crystal & symmetry & system & functional & remark & birefringence Δn (ne − no) \\
\hline
cubic Ba₄K₄As₃P & P4̄3m & - & DFT-PBEsol & - & 0.000 \\
NiAs-type magnesium telluride & P6₃/mmc & +0.5% biaxial strain parallel to (0001) & DFT (r2SCAN) & doubtful: two programs disagree under PBEsol & 0.006 \\